Simulation summary

Calculations on Al$_3$CuRh$_2$ (P4/mmm) with GGA-PBEsol (remark: without LO-TO splitting) yield a top zone-centre optical mode of 377 cm^-1.